DFT results

r2SCAN gives Sc5ZrN4 (space group No. 12) a magnetic moment of 0.00 Bohr magnetons per atom. r2SCAN predicts that the (116) facet of Zr4Ge3Si5 (space group No. 119) has a specific surface energy of 1.44 J m⁻². r2SCAN+DMFT at 600 K with a fixed double counting gives TaFeIr2Al2 (space group No. 164) (double counting: fixed, kelvin: 600, wavelength: 633) an energy gap of the paramagnetic phase in the DMFT optical-response calculation of 0.0 eV, a reflectivity at 633 nm (DMFT) of 49 %, an optical absorption coefficient α at λ = 633 nm (DMFT) of 45.0 per μm, a DMFT optical spectral weight below 0.5 eV relative to band theory of 82 %, a DMFT solar absorptance of a flat metal surface of 51 % and a DMFT-calculated visible light transmission (VLT) through a 10 nm metal layer of 21 %. r2SCAN gives the (11-20) facet of Zr2Fe3Ni (space group No. 166) a specific surface energy of 2.37 J m⁻². r2SCAN gives La2CoNi (space group No. 38) an elastic shear modulus of 16 GPa and a Young modulus of 41 GPa. r2SCAN gives Cm3O (space group P-3m1) a D_calc of 11.49 g cm⁻³, an atomisation energy per atom of 4.92 eV/atom and a DOS at E_F of 0.693 per eV per atom. r2SCAN predicts that La2Zn17 (space group No. 166) has a magnetic moment of 0.00 Bohr magnetons per atom. r2SCAN gives the (231) facet of SnClF3 (space group No. 88) an IP of 8.59 eV. r2SCAN+rVV10 predicts that the (0001) facet of 1T-TiSeS (space group No. 156) has a specific surface energy of 0.18 J m⁻². r2SCAN+rVV10 predicts that HgZnSn2P4 (space group No. 82) has a magnetic moment of 0.00 Bohr magnetons per atom. r2SCAN gives LaCuGe (space group P63/mmc) an elastic shear modulus of 49 GPa and a Young modulus of 122 GPa. r2SCAN gives the (0001) facet of CoGe3As6 (space group No. 162) (nonmagnetic calculation) a specific surface energy of 0.09 J m⁻². r2SCAN+rVV10 gives Rb2AgTbCl6 (space group No. 148) (nonmagnetic calculation) a V/N of 28.9 A^3/atom. r2SCAN gives Ti8MoC6Sb2 (space group No. 7) a ΔH_f of -0.81 eV/atom. r2SCAN gives BaIn2O4 (space group Pnma) a bulk modulus of 139 GPa. r2SCAN gives In5Al7N7 (space group No. 8) a magnetic moment of 0.00 Bohr magnetons per atom.